DFT (LDA) run on BaRh2F12 (P-1, triclinic), two-dimensional crystal, 2 layers thick finished: work function = 8.6 eV
MACE-MPA-0 (machine-learned potential) run on TlHgInCl6 (P312, trigonal), neutral Li in an interstitial position (Li_i), 27-atom supercell, elemental reference states finished: formation energy = -2.3 eV
BLYP run on SiC2N4 (Pn-3m), Cd substituting for Si, 1 in 4 finished: net spin moment of the cell = 1.912 μB, largest spin moment on one atom = 0.235 μB
MS-PBEl run on LaNi2In (R-3m, rhombohedral) finished: density of states within about 0.2 eV of the Fermi level = 0.740 states/eV per atom, mean Fermi velocity = 3.982 10⁵ m/s
BEEF-vdW run on Ca2Pt4ZnSn3 (C222), Cd substituting for Sn (4-fold site), 1 in 9 finished: density of states within about 0.4 eV of the Fermi level = 0.474 states/eV per atom
vdW-DF-cx run on MoPt5Cu4 (P4/mmm), (110) surface, 7.8 Å film finished: density of states within about 0.2 eV of the Fermi level = 0.764 states/eV per atom
DFT-r2SCAN run on Ru3RhCo3 (R3m, rhombohedral) finished: density of states within about 0.2 eV of the Fermi level = 1.006 states/eV per atom, spin polarisation near the Fermi level = -11.91 %, largest spin moment on one atom = 2.052 μB
r²SCAN+rVV10 run on TaWSSe3 (P-6m2, hexagonal), neutral Se vacancy (VSe) (site 2 of 3), 36-site supercell finished: density of states within about 0.4 eV of the Fermi level = 0.304 states/eV per atom
DFT-HSE06 run on Rh2Ni3 (R-3m, rhombohedral) finished: density of states within about 0.2 eV of the Fermi level = 0.503 states/eV per atom, spin polarisation near the Fermi level = -43.24 %, largest spin moment on one atom = 1.232 μB
HISS run on CdGa4Bi4S (R3m, rhombohedral) finished: computed band gap = 0.0 eV
DFT-r2SCAN run on La5Ga4Al (P4/mmm), (101) surface, 7.3 Å film finished: surface energy = 1.0 J/m²
DFT-PBEsol run on VCd3Ga3 (R-3m, rhombohedral) finished: bulk modulus = 89 GPa
DFT-PBEsol run on Sr2Ca (I4/mmm) finished: density of states within about 0.2 eV of the Fermi level = 1.264 states/eV per atom
RS-DDH run on In3Ga3Al2P8 (Pmm2), neutral Al-on-In antisite (site 2 of 2), 64-atom cell finished: computed widest gap near the Fermi level = 2.098 eV, computed gap between filled and empty levels = 2.098 eV
MACE-MPA-0 (machine-learned potential) run on rock-salt MnN (Fm-3m), Ag substituting for Mn, 1 in 16 (remark: not the ground state) finished: substitution energy = 3.4 eV
mBEEF run on L12 FePd3 (Pm-3m), Al substituting for Fe, 12.5% Al finished: density of states within about 0.4 eV of the Fermi level = 0.707 states/eV per atom, spin polarisation near the Fermi level = -39.11 %, net spin moment of the cell = 31.44 μB, largest spin moment on one atom = 3.505 μB